Calculated properties

Task: estimate the HSE06 result for Re₃Ge (I4/mmm) (constrained to the Mn₃Ge lattice).
Answer: calculated energy gap 0.00 eV

Q: What does MACE-MPA-0 (machine-learned potential) give for TaMo₆Cr (C2/m) (C2/m-ordered)?
A: The bulk modulus B_0 is 294 GPa.

Task: estimate the PBEsol result for Cu3AsS4 (P-43m) (+3% uniaxial strain along [001]).
Answer: density of states N(E) averaged over approximately E_F ± 0.2 eV 0.326 states/eV per atom, strain-induced change in total energy 2.356 meV atom⁻¹ and σ_uniaxial (tensile > 0) 1.578 GPa

Q: What does HSE12s give for MnIrCoSn (F-43m)?
A: The magnetization M is 1.46 Bohr magnetons per atom.

Task: estimate the LDA result for V₃Pt₅ (P4/mmm).
Answer: density of states N(E) averaged over approximately E_F ± 0.2 eV 0.802 states/eV per atom

Q: What does SevenNet-l3i5 (machine-learned potential) give for Pb₃SnTi₂O₉ (P4/mmm) (P = 1.5 GPa)?
A: The cell volume per atom is 12.9 Å³/atom.

Q: What does mBJ give for CaWSe₄ (I4₁/a)?
A: The hole conductivity effective mass (directional harmonic mean) is 1.140 mₑ.

Q: What does r²SCAN give for Ti₄SnSiN₂ (P-6m2)?
A: The cell volume per atom is 13.3 Å³/atom.

Q: What does PBEsol give for GeIn2Te4 (I-4m2)?
A: The calculated energy gap is 0.00 eV.

Q: What does PBEsol give for 5H-BaCrO₃ (P-3m1) (remark: not the ground state)?
A: The heat of formation is -2.44 eV per atom.

Task: estimate the r²SCAN result for BaPbHfNbO₆ (P4₂/mmc).
Answer: energy per atom referenced to the F-43m atomic arrangement 2.457 meV atom⁻¹

Task: estimate the r²SCAN result for Mg₄Au₈Al₃Si (Pm-3m).
Answer: mass density 11.09 g/cm^3, mean nearest-neighbour (NN) spacing 2.773 Å, unit-cell parameter a 6.438 Å and average distance from the Au site to its 14 nearest neighbors 2.973 Å

Q: What does SevenNet-0 (machine-learned potential) give for SrCuS₂ (P4/mmm)?
A: The shear modulus (VRH average) is 21.01 GPa, the VRH Young's modulus is 56.10 GPa, the elastic constant C11 is 118.2 GPa, the elastic constant C12 is 65.00 GPa, the elastic constant C13 is 20.89 GPa and the elastic constant C33 is 83.16 GPa.

Q: What does rVV10 give for Sr₂CdZnO₂S₂ (P3m1)?
A: The cell volume per atom is 20.8 Å³/atom.

Task: estimate the r²SCAN result for V₃FeAl₂C₂ (P3m1) ((0001)-plane biaxial strain: +1%).
Answer: cell volume per atom 11.7 Å³/atom

Task: estimate the TASK result for Cd₂HgZnS₄ (Cm).
Answer: calculated energy gap 1.92 eV

Task: estimate the HSE06 result for Zr₂TiNi₂Si₃ (Cmc2₁).
Answer: heat of formation -0.93 eV per atom

Q: What does PBEsol give for Cd₂Sn₃O₈ (C2/m)?
A: The shear modulus (VRH average) is 34.87 GPa, the VRH Young's modulus is 94.66 GPa, the Poisson's ratio ν_H in the Hill approximation is 0.357, the speed of sound (longitudinal, polycrystalline) is 4.875 km s⁻¹ and the polycrystalline transverse sound velocity is 2.297 km s⁻¹.

Q: What does PBEsol give for Ca₂RhPt₃ (R-3m)?
A: The bulk modulus B_0 is 151 GPa.

Task: estimate the evGW0@PBEsol result for scheelite-type strontium tungsten oxide.
Answer: calculated minimum direct energy gap 7.092 eV

Task: estimate the TM result for NiCuAl₂ (P4/mmm) ((001)-plane biaxial strain: +1%).
Answer: cell volume per atom 12.3 Å³/atom

Task: estimate the r2SCAN+D3(BJ)-ATM result for C₂H₆IBi (Pbca).
Answer: calculated energy gap 3.04 eV

Q: What does PBEsol give for VWTi₂C₄ (R-3m)?
A: The R at 589 nm is 43.68 %, the n at 589 nm is 3.494, the k (589 nm) is 2.149, the n at 193 nm is 2.014 and the k (193 nm) is 2.415.

Task: estimate the MACE-MPA-0 (machine-learned potential) result for CoNi₂InSb (P-6m2) (-1.5% uniaxial deformation along [1-100]).
Answer: strain-induced change in total energy 1.447 meV atom⁻¹ and σ_uniaxial (tensile > 0) -2.023 GPa

Q: What does r²SCAN give for Ni₄In₂SnSb (Pm)?
A: The density of states N(E) averaged over approximately E_F ± 0.2 eV is 0.438 states/eV per atom.

Q: What does HSE06+D3 give for SnCl₃Br (Pmn2₁) (P = 0.5 GPa)?
A: The calculated energy gap is 4.34 eV.

Task: estimate the PBEsol result for Sc₂InAgSe₄ (P2/m).
Answer: heat of formation -1.08 eV per atom

Task: estimate the PET-MAD-S 1.6 (machine-learned potential) result for CaRh₃Si₂ (P6/mmm) (remark: without LO-TO splitting).
Answer: highest-frequency Γ mode without LO–TO splitting 424 cm^-1

Task: estimate the HSE06 result for InGeSb (Cm).
Answer: density of states N(E) averaged over approximately E_F ± 0.4 eV 0.354 states/eV per atom

Q: What does SCAN give for CuInSn (P4mm) (P = 2 GPa)?
A: The cell volume per atom is 20.0 Å³/atom.

Task: estimate the optB86b-vdW result for Ti3Si (Fm-3m).
Answer: calculated energy gap 0.00 eV

Q: What does GFN1-xTB (tight binding) give for ordered Sn₀.₁₂₅Si₀.₈₇₅ (I-42m) (constrained to the GeSi₇ lattice)?
A: The calculated energy gap is 0.00 eV.